First-principles data

When a single gas-phase pair of neutral Cl and Mn atoms (lowest state identified, spin-unrestricted SCF) is calculated with scalar-relativistic r2SCAN, the total spin squared ⟨S²⟩ at an interatomic distance of 1.8 Å is 12.01 and the total spin squared ⟨S²⟩ at an interatomic distance of 2 Å is 12.01.